Computed values

NiCo3 [Pm-3m]
functional: HISS
remark: doubtful: the cell isn't fully relaxed
net magnetic moment μ: 1.69 μB per atom